Task: estimate the LC-ωPBE-D3(BJ)/SMD//B3LYP-D4 with no outer waters result for the aqueous conversion of [Ti(NH3)(H2O)6]⁴⁺ (capped trigonal prismatic, singlet) to [Ti(NH3)(H2O)7]⁴⁺ (square antiprismatic, singlet) (balanced by liquid water) (remark: not checked against measurements).
Answer: standard Gibbs energy change at 25 °C 10.3 kJ/mol

Task: estimate the HSE06//r²SCAN+rVV10 result for 4H-SiC(0001) (top Si atoms each bonded to one H) after replacing 3.1 H/nm² with Cl (0.98 nm² cell) (remark: on the hexagonally stacked one of this polytype's two terraces; r2SCAN+rVV10 missed its lab check on level shifts).
Answer: highest occupied level of the slab's upper half (relative to vacuum) -7.22 eV and lowest unoccupied level of the slab's upper half (relative to vacuum) -3.55 eV

Task: estimate the RPBE ΔSCF on r²SCAN+rVV10 geometries result for an I atom (bonded to 3 W of the surface) of reacted HI (split into I (on W) and H (on W)) on bare W(110) (coverage 0.88 per nm²) (remark: its lab check passed, but had no case like this; other products may be lower).
Answer: core-level I 3d5/2 binding energy (from the Fermi level, calibrated to one measured line) 620.34 eV

Task: estimate the r²SCAN+rVV10 result for one N2 molecule in SnO2 (amorphous) (at one cell's bottleneck, in a ring of 6 Sn and 6 O atoms, centred 1.28 Å from the nearest atom of the undisturbed glass, closest contact N to O 2.17 Å, at the transition state) (remark: a learned potential made the glass; bonds of the glass change; for the intact gas, which may also react with the glass; a lower path may be missing).
Answer: harmonic wavenumber of the guest with the glass held still (highest mode) 2360 cm-1, harmonic wavenumber of the guest with the glass held still (2nd highest mode) 430 cm-1, harmonic wavenumber of the guest with the glass held still (3rd highest mode) 370 cm-1, harmonic wavenumber of the guest with the glass held still (4th highest mode) 350 cm-1 and harmonic wavenumber of the guest with the glass held still (5th highest mode) 250 cm-1

Q: What does TASK on r²SCAN geometries give for InGaZnO4:Ce (R3m, 11.1% substitution on the In site, [Ce] = 1.4×10²¹ cm⁻³) (crystal with Ga and Zn in separate layers, periodic array of neutral dopants, at the undoped r2SCAN lattice, no spin-orbit coupling) (remark: not checked against measurements; dopant states pin the Fermi level, so the carrier count is an estimate)?
A: The mean energy of the minority-spin Ce f level in the conduction band (above the valence band edge) is 5.28 eV, the bottom of the minority-spin Ce f level in the conduction band (above the valence band edge) is 5.10 eV, the top of the minority-spin Ce f level in the conduction band (above the valence band edge) is 5.59 eV, the filling of the minority-spin Ce f level in the conduction band is 0.0 % and the share on Ce of the minority-spin Ce f level in the conduction band is 92 %.

Task: estimate the r²SCAN ΔSCF on r²SCAN+rVV10 geometries result for a surface Hf atom (bonded to 6 O, and to O of the adsorbate; 1.6 Å below the adsorbate-free surface's top heavy atom) beside intact adsorbed RuCpEt(CO)2 on hydroxylated m-HfO2(-111) slab with 2.3 singly coordinated and 2.3 bridge-bonded OH groups per nm² of surface (coverage 0.76 per nm²) (remark: its lab check passed, but had no case like this; its calibration, in a metal, may not carry over; less sure for a transition metal in a compound).
Answer: core-level Hf 4f7/2 binding energy (from the vacuum level of the adsorbate-free surface, calibrated to one measured line) 21.62 eV

Task: estimate the HSE06 result for N_O + H near the interface of amorphous Al2O3 on amorphous InGaZn4O7 (0.3 Å into the amorphous Al2O3 from interface 1) (remark: one site in one model; this method missed its lab check).
Answer: isotropic N-14 hyperfine coupling of the atom with the most spin (charge state -1) 20.2 MHz

Q: What does r²SCAN+rVV10 give for the reaction Si-O + HBr → Si-Br + H-O of one molecule with one Si-O bond in Si28B6P4O75 model of BPSG with three B and two P for every 14 Si (at one 1.62 Å bond picked for a low transition state, with the attacked Si bonded to 4 O, and the leaving O to 1 B and 1 Si at an angle of 123° to the bond, in the product) (remark: the glass is a bond-switching model; other bonds change too)?
A: The distance from the attacked Si to the leaving O is 3.89 Å, the distance from the attacked Si to the molecule's Br is 2.16 Å, the distance from the molecule's Br to the transferred H is 3.71 Å and the distance from the leaving O to the transferred H is 0.98 Å.

Q: What does PBEsol on r²SCAN geometries give for Mg_i in cubic ZrC (space group Fm-3m) (remark: not checked against measurements)?
A: The solution energy (against bulk Mg) is 7.01 eV.

Task: estimate the DD-r²SCAN result for Al on Y's site next to N on O's site in cubic Y2O3 (space group Ia-3) (in its lowest form at each charge) (remark: not checked against measurements).
Answer: transition level above valence band (0/-1) 3.66 eV, pressure coefficient of the transition level's height above the valence band (0/-1) 2 meV/GPa and pressure coefficient of the transition level's depth below the conduction band (0/-1) 28 meV/GPa

Task: estimate the RPBE//rev-vdW-DF2 result for the reaction SiH3Cl* → SiH3* + Cl* on Si-terminated NbSi2(10-12) precovered with 13.7 Si per nm² (1.53 nm² cell) (remark: not checked against measurements; the surface itself rearranges; the layer has a lower arrangement that the search missed).
Answer: reaction energy (each species adsorbed separately) -1.04 eV

Task: estimate the RPBE on r²SCAN+rVV10 geometries result for a polar tetragonal (P4mm) PbTiO3(001) slab between the (001) faces of two short-circuited chromium electrodes (16 cation planes thick, ending in TiO2 below and PbO above, bcc Cr strained to fit the film, abrupt single-domain model, at the top electrode) (remark: the same calculation in r2SCAN+rVV10 missed its lab check; carriers spilled into the film in r2SCAN+rVV10, so barriers and fields reflect a pinned band edge, not the interface; sensitive to the k-mesh; includes any change in the interface's bonding).
Answer: change in the electron barrier on polarization switching (pointing away from the electrode minus toward it) 0.04 eV